{"formula": "CoIn3", "sg": "P42/mnm", "case": "(100) surface, no spin", "xc": "RPBE", "work function φ [eV]": 3.9}
{"formula": "Ca4OsN4", "sg": "P-1", "case": "(221) surface", "xc": "r²SCAN", "work function φ [eV]": 2.6}
{"formula": "Sn4P3", "sg": "R-3m", "case": "(10-17) surface", "xc": "r2SCAN+rVV10", "work function φ [eV]": 4.2}
{"formula": "V4Al5 (20-3) surface", "sg": "C2/m", "xc": "r²SCAN", "work function φ [eV]": 3.6}
{"formula": "FeCo4Al", "sg": "C2/m", "case": "(11-2) surface", "xc": "r²SCAN", "work function φ [eV]": 4.8}
{"formula": "SrPd2Pt3 (20-21) surface", "sg": "P6/mmm", "xc": "PBEsol", "work function φ [eV]": 4.3}
{"formula": "Nb2Mn3Co (10-10) surface", "sg": "P63/mmc", "xc": "r²SCAN", "work function φ [eV]": 4.1}
{"formula": "CuUF6 (01-12) surface", "sg": "R-3", "xc": "r2SCAN+rVV10", "work function φ [eV]": 5.7}
{"formula": "Zr4NbN4 (310) surface", "sg": "I4/m", "xc": "r²SCAN", "work function φ [eV]": 2.6}
{"formula": "Fe8Zn (301) surface", "sg": "I4/mmm", "xc": "r²SCAN", "work function φ [eV]": 4.8}
{"formula": "TiGaSi (021) surface", "sg": "Cmcm", "xc": "r²SCAN", "work function φ [eV]": 4.2}
{"formula": "Chevrel-phase LaMo6Se8 (01-12) surface", "xc": "r²SCAN", "work function φ [eV]": 5.0}
{"formula": "TiWTc2 (110) surface", "sg": "Fm-3m", "xc": "r²SCAN", "work function φ [eV]": 4.7}
{"formula": "Ta5Nb5Mo2 (30-1) surface", "sg": "C2/m", "xc": "r²SCAN", "work function φ [eV]": 4.6}
{"formula": "Th2ZnGa3 (101) surface", "sg": "Fmmm", "xc": "r2SCAN+rVV10", "work function φ [eV]": 3.5}
{"formula": "Sc2Pd5Ge3", "sg": "Cmc21", "case": "(110) surface", "xc": "r²SCAN", "work function φ [eV]": 3.9}
{"formula": "Sc4CN (100) surface", "sg": "C2/m", "xc": "r²SCAN", "work function φ [eV]": 4.4}
{"formula": "PdCu5Ga2 (041) surface", "sg": "Pbam", "xc": "r²SCAN", "work function φ [eV]": 4.8}
{"formula": "Ca2Al3Si (11-23) surface", "sg": "R-3m", "xc": "r²SCAN", "work function φ [eV]": 3.3}
{"formula": "Ca3Mg7Pt4 (40-1) surface", "sg": "C2/m", "xc": "r²SCAN", "work function φ [eV]": 3.0}
{"formula": "SrAl5 (21-32) surface", "sg": "P6/mmm", "xc": "r2SCAN+rVV10", "work function φ [eV]": 3.7}
{"formula": "Ba2GaN (021) surface", "sg": "Cmcm", "xc": "r²SCAN", "work function φ [eV]": 2.1}
{"formula": "Zr8C3N2", "sg": "C2/m", "case": "(110) surface", "xc": "r2SCAN+rVV10", "work function φ [eV]": 3.3}
{"formula": "Sc4AgZn3 (11-20) surface", "sg": "R-3m", "xc": "r²SCAN", "work function φ [eV]": 3.9}
{"formula": "CaAg2Bi2 (102) surface", "sg": "P4/nmm", "xc": "r2SCAN+rVV10", "work function φ [eV]": 3.9}
{"formula": "YIrSi (101) surface", "sg": "Pnma", "xc": "LDA", "work function φ [eV]": 3.1}
{"formula": "Ta2TcOs (211) surface", "sg": "Fm-3m", "xc": "r²SCAN", "work function φ [eV]": 4.1}
{"formula": "Ta2MoC3 (001) surface", "sg": "Immm", "xc": "r²SCAN", "work function φ [eV]": 3.9}
{"formula": "NiAs-type NbS (10-10) surface", "xc": "r2SCAN+rVV10", "work function φ [eV]": 4.2}
{"formula": "Y4As3 (01-18) surface", "sg": "R-3m", "xc": "r2SCAN+rVV10", "work function φ [eV]": 3.4}
{"formula": "Ta5Si3B (10-10) surface", "sg": "P63/mcm", "xc": "r²SCAN", "work function φ [eV]": 4.7}
{"formula": "Y2NiIr3 (21-31) surface", "sg": "R-3m", "case": "spin-restricted", "xc": "r²SCAN", "work function φ [eV]": 3.5}